First-principles data

Compound & Case & Theory & Remark & Oxygen–gallium bond length [Å] & Distance from surface O to the bonded Al atom of the adsorbate [Å] \\
\hline
OH/H-terminated GaAs(110) (one OH on each top-layer Ga, one H on each top-layer As) & surface O atom (bonded to Ga, and to Al of the adsorbate; 0.1 Å below the adsorbate-free surface's top heavy atom) beside the adsorbed product of the step O-H* + AlMe3 → O-AlMe2* + CH4, coverage 0.74 per nm² & r2SCAN+rVV10 & the surface is metastable, as it has a lower form; the product may have lower forms & 1.77 & 1.76 \\